* 3R-MoS₂ in R3m, No. 160, Ge_S defect, lattice site of multiplicity 3 and Wyckoff letter a, bonded to 3 Mo, bond lengths averaging 2.40 Å: DFT-HSE06 nearest-neighbour Ge–Mo distance, charge state 0 2.47 Å, Ge displacement from the ideal lattice site, charge state 0 0.07 Å, nearest-neighbour Ge–Mo distance, charge state -1 2.54 Å, Ge displacement from the ideal lattice site, charge state -1 0.19 Å, nearest-neighbour Ge–Mo distance, charge state -2 2.63 Å, Ge displacement from the ideal lattice site, charge state -2 0.31 Å